monoclinic Al3Ga3S6TeSe2 [Cm] | BEEF-vdW | energy of mixing from AlGaS2Se and AlGaS2Te in the Cm structure 1.085 meV/atom